Computed values

Task: estimate the HSE06-D3(BJ) result for the band of the N-H stretch of weakly hydrogen-bonded NH bonded to three Al (one mode per cell) at the reacting site after the step N-H* + HfCl4 → N-HfCl3* + HCl on AlN(101̄0) slab with a single H adsorbed on every top-layer N and a single NH₂ on every top-layer Al (supercell cross-section 0.9 nm²) (remark: the product may have lower forms).
Answer: average bond length for the stretching mode 1.024 Å

Q: What does PBEsol give for the band of the O-H stretch of OH bonded to Ge (one mode per cell) at the reacting site after the step O-H* + SiMe3(NMe2) → O-SiMe3* + HNMe2 on Ge(100)-(2×1) with coadsorbed OH and H (one pair per dimer, all OH along one edge of the dimer row) (supercell cross-section 1.3 nm²) (remark: the product may have lower forms)?
A: The average bond length for the stretching mode is 0.974 Å.

Task: estimate the PBEsol result for the band of the Si-H stretch of SiH3 bonded to Si (3 modes per cell) at the reacting site after the step SiH4(g) → SiH3* + H* (at two bonded surface atoms (bare Si and bare Si)) on Si(110) covered with hydrogen except at the reacting site (supercell cross-section 1.3 nm²) (remark: the product may have lower forms).
Answer: average bond length for the stretching mode 1.500 Å

Q: What does PBEsol give for the band of the symmetric C-H stretch of CH3 bonded to N (3 modes per cell) at the reacting site after the step Hf(NEtMe)4 → Hf(NEtMe)3* + NEtMe* on bare β-Si3N4(0001) (1.5 nm² cell) (remark: the product may have lower forms)?
A: The average bond length for the stretching mode is 1.109 Å.

Q: What does PBEsol give for the band of the Hf-Cl stretch of Cl bonded to Hf (one mode per cell) at the reacting site after the step Hf-O-H* + HfCl4 → Hf-O-HfCl3* + HCl (earlier: HfCl4 binds at O-H and loses Cl as HCl, then H2O replaces the grafted group's Cl with OH, releasing HCl (three times)) on Q³ α-cristobalite SiO₂(101) surface (4.9 SiOH nm⁻²) (supercell cross-section 1.6 nm²) (remark: the product may have lower forms)?
A: The average bond length for the stretching mode is 2.384 Å.

Task: estimate the rev-vdW-DF2 result for the band of the O-H stretch of weakly hydrogen-bonded OH bonded to three Mg (3 modes per cell) at the reacting site after the step O-H* + HfCl4 → O-HfCl3* + HCl on hydroxylated MgO(111), with 13.1 bridging OH per nm² (supercell cross-section 0.9 nm²) (remark: the product may have lower forms).
Answer: average bond length for the stretching mode 0.975 Å

Q: What does PBEsol give for the band of the symmetric Ge-H stretch of GeH3 bonded to Si (2 modes per cell) at the reacting site after the step Ge2H6(g) → GeH3* + GeH3* (at the two atoms of one dimer (bare Si and bare Si)) on Si₀.₂₅Ge₀.₇₅(001) slab with 2×1 reconstruction and H passivation of the remaining surface sites (supercell cross-section 2.5 nm²) (remark: the product may have lower forms)?
A: The average bond length for the stretching mode is 1.538 Å.

Task: estimate the r2SCAN+rVV10 result for the band of the Si-H stretch of SiH bonded to two Ge and Si (one mode per cell) at the reacting site after the step SiH4(g) → SiH3* + H* (at the two atoms of one dimer (bare Si and bare Si)) on clean Si0.5Ge0.5(001)-2×1 (supercell cross-section 2.5 nm²) (remark: the product may have lower forms).
Answer: average bond length for the stretching mode 1.493 Å and interatomic force constant along the bond axis, from the Cartesian Hessian 16.1 eV/Å²

Task: estimate the rev-vdW-DF2 result for the band of the O-H stretch of OH bonded to Hf (one mode per cell) at the reacting site before the step O-H* + SiMe3(NMe2) → O-SiMe3* + HNMe2 on hydroxyl-terminated monoclinic HfO₂(1̄11) with 2.3 terminal and 2.3 bridged OH per nm² (supercell cross-section 1.3 nm²).
Answer: average bond length for the stretching mode 0.972 Å

Task: estimate the rev-vdW-DF2 result for the band of the O-H stretch of OH bonded to two Ta (the higher in wavenumber of 2 such; one mode per cell) on a-Ta₂O₅ (4.7 OH/nm²) (supercell cross-section 1.3 nm²) (remark: one small patch, and a learned potential made the glass).
Answer: average bond length for the stretching mode 0.971 Å

Q: What does rev-vdW-DF2 give for the band of the Al-O stretch of OH bonded to Al (mixed with the motion of the slab's own bonds; 5 modes per cell) on hydroxyl-covered α-Al₂O₃(11̄02) with terminal OH at 4.1/nm² and bridge-bonded OH at 4.1/nm² (supercell cross-section 1.2 nm²)?
A: The average bond length for the stretching mode is 1.806 Å.